Calculated properties

With HSE06 (relaxed in HSE06), we obtain for O_i in amorphous InGaZnO4 (remark: a learned potential made the glass; not checked against measurements; it may sooner change its charge at some sites; a lower hop is often missed) a standard deviation over sites of the lowest single-hop barrier (charge -2, the spare oxide ion moves on) of 0.31 eV.